Q: What does HISS give for C₈H₅ClN₄ in P1̄, no. 2 (under an applied pressure of 1.5 GPa)?
A: The computed lowest direct bandgap is 3.999 eV and the hole effective mass (harmonic mean over directions) is 1.310 m_0.

Task: estimate the PBEsol result for beta1-Cu3Al in Fm-3m (+1% uniaxial strain along [111]).
Answer: computed Eg 0.00 eV

Q: What does PBEsol give for Mn₃IrRhS₈ in Cm, no. 8 (under an applied pressure of 4 GPa)?
A: The lattice constant a is 11.52 Å, the b is 6.764 Å, the lattice parameter c is 5.686 Å, the density ρ is 5.610 g cm⁻³, the average nearest-neighbor distance ⟨dNN⟩ is 2.315 Å and the average distance from the S site to its first coordination shell is 2.343 Å.

Task: estimate the r2SCAN result for Sc6ZrTiO2 in Cm (on the lattice of Sc6HfZrO2).
Answer: average nearest-neighbor distance ⟨dNN⟩ 2.315 Å and average distance from the Ti site to its 12 nearest neighbors 3.249 Å

Task: estimate the HSE06 result for PtAl₄Ge in P4/mmm, no. 123 (remark: without LO-TO splitting).
Answer: top zone-centre optical mode 362 cm-1

Task: estimate the HSE06 result for InGeSb in Cm (on the lattice of InSnSb).
Answer: computed Eg 0.00 eV

Q: What does HSE06 give for chalcopyrite silver selenogallate in I4̄2d, no. 122 (strained +2.25% in shear between [001] and [110])?
A: The average nearest-neighbor distance ⟨dNN⟩ is 2.479 Å, the shortest Se–X distance (X in the first shell) is 2.418 Å and the longest Se–neighbour distance in the first coordination sphere is 2.671 Å.

Q: What does r2SCAN+D3(BJ) give for NbSn2Te6 in C2/m?
A: The formation energy from the elements is -0.24 eV/atom.

Task: estimate the r2SCAN result for InAl₂ in P3̄m1, no. 164 (-3% biaxial strain in (0001), no Poisson relaxation).
Answer: N(E) within ~0.2 eV of EF 0.391 states/eV per atom, average vF 13.33 10⁵ m/s, elastic strain energy 19.99 meV/atom and avg. in-plane stress (+ = tension) -5.899 GPa

Task: estimate the PET-MAD-S 1.6 (machine-learned potential) result for Cu3PTe4 in I-42m (remark: without LO-TO splitting).
Answer: top zone-centre optical mode 292 cm-1

When unstrained Mn3Si (low temperature form, Fm-3m) is measured, the density is 6.71 g/cm³ (pycnometry).
Q: What does PBEsol give for D03 trimanganese silicide (-0.5% (001) biaxial strain) (remark: doubtful)?
A: The density ρ is 7.464 g cm⁻³, the average nearest-neighbor distance ⟨dNN⟩ is 2.407 Å, the shortest Si–X distance (X in the first shell) is 2.407 Å, the longest Si–neighbour distance in the first coordination sphere is 2.407 Å and the out-of-plane strain normal to (001) is 0.572 %.

Q: What does r2SCAN0 give for ZrMo2O8 in P-3m1?
A: The computed lowest direct bandgap is 5.668 eV.

Task: estimate the HSE06 result for Cu4FeSi2S7 in C2 (remark: not the ground state).
Answer: formation energy from the elements -0.65 eV/atom

Q: What does PET-OMat-S (machine-learned potential) give for TiNbCo2Cu in P42/mnm?
A: The transverse sound velocity vt of the polycrystalline aggregate is 2.648 km/s and the Debye temperature (elastic) is 369.8 K.

Q: What does HSE06+D3 give for OCl₂ in I4₁/amd, no. 141 (under an applied pressure of 0.5 GPa)?
A: The relative volume variation is -7.951 %.

Q: What does LDA give for Ca₂Co₃As₄ in P4mm, no. 99?
A: The atomic volume is 16.2 A^3/atom.